According to B2GP-PLYP-D3(BJ)//ωB97X-D3(BJ), gas-phase TiCl3⁺ production via e⁻ + TiCl3(O2CH) → TiCl3⁺ + O2CH + 2e⁻ (remark: not checked against measurements) has a 0 K thermochemical threshold energy of 13.06 eV.
According to r2SCAN on HSE06 geometries, C on Si's site next to interstitial N in diamond cubic Si (Fd-3m) (charge 0, spin 1/2, about C1 symmetry, nucleus: Si with 1 N at 1.79 Å and 3 Si at 2.33 to 2.45 Å, 3.05 Å from the atom with the most spin) has an integrated spin magnetization in the atom's Voronoi volume of 0.017 electrons.
According to r2SCAN+rVV10, La,Ge-codoped polar orthorhombic (Pca2_1) Hf0.5Zr0.5O2 with La on 6.25% and Ge on 3.12% of the cation sites and compensating vacancies on 1.56% of the O sites (at zero stress, one Zr15Hf14La2GeO63 SQS realization, spatially uniform switching, roles of polar and spacer layers exchanged) (remark: this method missed its lab check; includes an atom's hop to another site; real films switch at far lower fields) has an intrinsic switching field from the maximum slope of the energy path, forward of 18.5 MV/cm and an Ec,int from the path's maximum slope, backward direction of 10.3 MV/cm.
At the LC-ωPBE-D3(BJ)/SMD//B3LYP-D4 level, aqueous-phase oxidation by H2SO5 of the Si-H bond in silicon modeled as a SiH(SiH3)2-H cluster (one-step oxidation mechanism, with 3 additional explicit waters, etchant as a preformed complex at 1 M) (remark: this method missed its lab check) shows a Gibbs energy change ΔG for forming the prereaction complex from the separated reactants at 25 °C of 30.6 kJ/mol, a Gibbs energy of the transition state relative to the separated reactants (Si-O forms, H-O forms, Si-H breaks, O-O breaks and H transfer, 25 °C) of 163.7 kJ/mol and a ΔG of the product complex vs. separated reactants (25 °C) of -404.1 kJ/mol.
At the harmonic transition-state theory on optB88-vdW//rev-vdW-DF2 level, the reaction Ta(HBr)N* → TaN* + HBr* on N-terminated ε-TaN(10-11) (remark: the same calculation in rev-vdW-DF2 missed its lab check on barriers; further bonds break past the saddle) shows a log10(k1/s⁻¹), forward step, T = 200 °C of 3.3, a log10(k1/s⁻¹), forward step, T = 300 °C of 4.9, a log10(k1/s⁻¹), forward step, T = 400 °C of 6.0 and a log10 of the reverse rate constant in s⁻¹ at 300 °C, per site at unit coverages of 2.9.
According to B2GP-PLYP-D3(BJ)//ωB97X-D3(BJ), gaseous ZnEtF (name: ethylfluorozinc) (remark: not checked against measurements; the ion is at best metastable) has a VDE (anion) of 0.87 eV.
According to HSE06 on r2SCAN geometries, a Ga atom (bonded to 4 O; 3.60 Å from the defect) at an O vacancy holding one H (charge -1; as H on metal; the missing O was bonded to 3 In; nearest metals In at 1.9 Å, In at 1.9 Å, In at 2.0 Å, Zn at 2.9 Å and Ga at 3.5 Å) in amorphous InGaZnO4 (cooled at 3 K/ps) (remark: such values missed their lab check; a learned potential made the glass; metals trap two of the electrons, and in HSE06 such forms are almost never as stable as charge +1; includes a lasting rearrangement of the glass) has a ⁷¹Ga quadrupolar coupling constant C_Q of 16.5 MHz.
At the HSE level, interstitial Ta in beta-Si3N4 (P63/m) (charge 0, spin 1/2, about S6 symmetry, nucleus: N with 3 Si at 1.72 to 1.74 Å, 3.34 Å from the atom with the most spin, mean of 6 alike) shows a ¹⁴N isotropic hyperfine coupling constant of 2.72 MHz, a ¹⁴N anisotropic hyperfine constant b (A∥ = a + 2b) of 0.57 MHz, a ¹⁴N quadrupole coupling constant e²qQ/h of -2.33 MHz, a ηQ of 0.12, an integrated spin magnetization in the atom's Voronoi volume of 0.021 electrons and a PAW-sphere s spin population of the atom of 0.001 electrons.
According to r²SCAN, zinc blende GaN doped with 33.3% Lu on the cation sites (zero external stress, random alloy modelled by one Ga32Lu16N48 SQS) (remark: the same calculation in HSE06 missed its lab check) has a calculated bandgap (counting any defect levels) of 2.38 eV.
According to ωB97X-D3(BJ), gaseous Ru(allyl)Br(CO)2⁺ (doublet, cation of: (allyl)bromodicarbonylruthenium) has a Hirshfeld charge of the ruthenium atom of 0.46 e, an allyl ligand charge (Hirshfeld) of 0.27 e, a Hirshfeld charge of the bromine atom of -0.02 e, a minimum Hirshfeld fragment charge of one carbonyl ligand of 0.11 e, a highest net charge on an individual carbonyl ligand from Hirshfeld population analysis of 0.17 e and a Hirshfeld spin population on the Ru atom of 0.48.
At the r2SCAN+rVV10 on rescaled rev-vdW-DF2 geometries level, one Ru atom filling a single Si vacancy in the uppermost plane of the Co/Si-terminated CoSi (100) facet (remark: the same calculation in rev-vdW-DF2 missed its lab check on pure metals; the slab may have a lower magnetic state) shows an E_seg (vs. equivalent site 4.4 Å deep, negative when this site is preferred) of -0.61 eV.
At the HSE level, interstitial H near the interface of SiO2 on Si(001) under 1.5% biaxial compression (0.5 Å inside a-SiO2 from interface 1, Si coordination number 1 (q = +1) and 1 (q = -1)) (remark: one site in one model; one charge is only metastable; a lower state of another sort isn't counted; this method missed its lab check) shows an Et − Ev (+1/-1), Si of 1.33 eV, a trap level depth Ec − Et for the +1/-1 transition, relative to Ec of silicon of -0.39 eV, an ε(+1/-1) − E_VBM, a-SiO2 of 4.90 eV and an EC − Et (+1/-1, a-SiO2) of 2.57 eV.
According to transition-state theory on optB88-vdW//r2SCAN+rVV10, (ethylcyclopentadienyl)(pyrrolyl)ruthenium adsorbed on a full inhibitor layer of bis(dimethylamino)dimethylsilane (bound by SiMe2(NMe2)2 + H* → SiC4H12N* + C2H7N; 0.7 per nm²) on SiOCH model surface of methylated a-SiO2 (2.8 Si-CH3/nm², 1.4 OH/nm²) (1.45 nm² surface unit cell, gas-phase pressure of 10 Pa) (remark: not checked against measurements; one patch of a glass that a learned potential made; the slab may have a lower form; with estimated vibrations) has a log10 of the equilibrium fractional coverage of the molecular (non-dissociated) precursor state at 250 °C, ignoring its reactions of -6.0.
At the r2SCAN+rVV10//rev-vdW-DF2 level, Al(C2H5)Cl on the Al/Ni-terminated (110) surface of NiAl (remark: the same calculation in rev-vdW-DF2 missed its lab check) shows an E_f (vs. Al(s), CH4(g), HCl(g), H2(g)) of -1.08 eV.
According to scalar-relativistic PBE0, the As–Re pair (neutral atoms, isolated) (pair energy minus the sum of the isolated-atom energies, lowest state found) (remark: not checked against measurements) has a V(r = 0.35 Å) of 8501.4 eV, a V(r = 0.4 Å) of 5788.2 eV, a V(r = 0.45 Å) of 4076.2 eV, a V(r = 0.5 Å) of 2927.8 eV, a V(r = 0.6 Å) of 1531.7 eV and a V(r = 0.7 Å) of 844.1 eV.
According to DFT-LDA, a 5-layer stack of MoS2 in AbA CaC AbA CaC AcA stacking (stacking written from the bottom layer up, anion sites capitalized) (remark: not checked against measurements) has a lattice constant set equal to that of the freestanding monolayer of 3.120 Å, a potential step ΔV (upper minus lower vacuum) of 83.4 mV and an OOP 2D polarization (positive when pointing up) of 0.738 pC/m.
At the r2SCAN on r2SCAN+rVV10 geometries level, a free-standing (110) film of 6 cation layers cut from tetragonal (P42/nmc) ZrO2 (indexed on a 3.6 × 3.6 × 5.2 Å cell, with 1 × (O replaced by 2 Cl) on each face per 26 Å² cell) (remark: not checked against measurements) shows an E(parent bulk) − E(monoclinic P21/c bulk) of 79.8 meV per cation.
According to DFT-LDA, SrTiO3 perovskite ((001) film clamped to the lattice of SrMoO3, space group Ima2, pseudocubic axes a ≤ b) (remark: not checked against measurements; the cell is polar, so this may be a frozen ferroelectric's response; omits the quantum motion that keeps real SrTiO3 non-polar) has a polarization estimated from nominal ionic charges of 20.4 μC/cm2.
According to GGA-PBEsol, an adsorbed Sc atom on the Sc termination of C15 Al2Sc(100) (without reconstruction, thermodynamically most stable termination) (remark: not checked against measurements; its lowest form is Sc on Al's site plus Al adatom; this ideal face wouldn't be stable in equilibrium) has a ΔEf^eff vs. stoichiometric bulk at 300 °C of 0.55 eV.
At the scalar-relativistic MP2 level, the Cr–Ta pair (neutral atoms, isolated) (different orbitals for different spins, lowest state found) (remark: less sure, as one determinant describes the pair poorly; unlike r2SCAN's) shows a twice the total spin projection (2S_z) at 1.8 Å of 3.
At the ωB97X-D3(BJ) level, gaseous GaH3(OMe2)⁻ (doublet, in loosely held pieces, anion of: (dimethyl ether)trihydridogallium) (remark: the ion is at best metastable) shows a vibrational zero-point energy of 2.669 eV.
At the r²SCAN level, Pca2₁ ZrO2 with 6.25% Gd on cation sites and 3.12% F on anion sites (zero external stress, random alloy modelled by one Zr30Gd2O62F2 SQS) (remark: not checked against measurements) shows a ⟨ε∞⟩ of 4.92.
At the PBE0-D3(BJ)//ωB97X-D3(BJ) level, the gas-phase dissociative electron attachment e⁻ + SeBr4 → SeBr3 + Br⁻ (remark: not checked against measurements) shows a 0 K thermochemical threshold energy of -2.00 eV.
According to r2SCAN+rVV10, one vanadium atom on an unsupported 1T-HfS2 monolayer with two sulfur vacancies, one on each side, at the closest possible distance (at the top of the penetration barrier) has an atom–sheet distance, measured from the sheet's mid-plane of 0.01 Å, a Bader partial charge of vanadium of 0.78 e, a distance of closest approach between V and S atoms of 2.45 Å, a distance of closest approach between V and Hf atoms of 2.80 Å and a deformation energy of the sheet of 1.68 eV.
At the PBE0-D3(BJ)//ωB97X-D3(BJ) level, gaseous Co(C2H4)2 (name: bis(ethylene)cobalt) (remark: not checked against measurements; the double hybrid and the other functionals disagree) shows an ionisation energy (vertical) of 6.10 eV and an adiabatic IP of 5.93 eV.
At the r²SCAN level, an In atom (neighbours O at 2.11, 2.14, 2.15, 2.18 and 2.20 Å; nearest metal In at 3.13 Å; 2.02 Å from the defect) at an O vacancy (charge +1; the missing O was bonded to 3 In; nearest metals In at 2.0 Å, In at 2.0 Å, In at 2.2 Å, Ga at 3.5 Å and Zn at 3.7 Å) in a-In–Ga–Zn–O with cation ratio In:Ga:Zn = 3:1:2 (remark: not checked against measurements; a learned potential made the glass; this method's Ga and In couplings were 30 to 70% too small in two measured radicals; the isotropic part lacks core polarization; this form is never the stable one in HSE06) shows an isotropic part of the ¹¹⁵In hyperfine tensor of 803 MHz, a ¹¹⁵In hyperfine coupling tensor principal component (smallest in magnitude) of 768 MHz, a principal ¹¹⁵In hyperfine coupling constant of intermediate magnitude of 772 MHz and a principal value of A(¹¹⁵In) with the largest magnitude of 869 MHz.
At the harmonic transition-state theory on r2SCAN+rVV10//rev-vdW-DF2 level, the reaction MoO2Br2* → MoOBr2* + O* on Mo(110) precovered with 3.6 Br per nm² (1.12 nm² cell) (remark: the same calculation in rev-vdW-DF2 missed its lab check on clean surfaces' barriers; the layer rearranges into a higher form than its reference, and a lower one may exist; may be too fast, as any rise to the separated fragments isn't counted) shows a log10 γ (reaction probability per gas-phase collision with the surface, no blocking by the layer, 300 °C) of 0.0.
At the HISS level, interstitial H in amorphous In-Ga-Zn oxide (In:Ga:Zn = 2:1:1) (171-atom sample no. 1) (remark: a learned potential made the glass; not checked against measurements) shows a charge transition level ε(+1/-1) below the CBM using the lowest-energy site of each charge state (-1 state restricted to the hydride) of -0.49 eV and an EC − ε(+1/-1) with each charge state at its lowest-energy site of -0.29 eV.
At the HSE06//r2SCAN+rVV10 level, bare HfO2(001) (monoclinic, rearranged, 8.5 HCl adsorbed per nm²) (in-plane supercell area: 1.05 nm2) (remark: a rebuilt layer, which a real surface needn't reach) shows a highest occupied energy level in the top half of the slab with respect to vacuum of -8.90 eV and a LUMO level of the upper half of the slab relative to vacuum of -3.92 eV.
According to r2SCAN+rVV10, wurtzite GaN with 41.7% Gd on the cation sublattice (stress-free, single Ga28Gd20N48 special quasirandom structure, lowest-barrier path found without constraints for polarization reversal in 48 formula units) (remark: 4f levels left out) has a saddle-point volume per cation site of 28.58 Å3, a transition-state c/a ratio of 1.541 and a calculated bandgap (at the transition state) of 1.81 eV.
At the r²SCAN level, a freestanding (110) thin film (t = 1.17 nm) of tantalum (Im-3m) (5 atomic planes, ordered array of 6.5 Cl adatoms per nm² on the upper surface) shows a DOS at EF per conductor atom of 1.15 states/(eV atom).
According to r2SCAN-D4/SMD//B3LYP-D4, the aqueous SiH3-NHSiH3 + HF2⁻ reaction (Si–N cleavage, cluster model of hydrogen-rich nitride or polysilazane) (extra explicit waters: 3, etchant: 1 M, mechanism: associative) (remark: this method missed its lab check; no saddle was found, so a constrained structure stands in for it) has a relative free energy of TS2 at 25 °C (Si-N cleavage, separated reactants taken as zero) of 5.1 kJ/mol.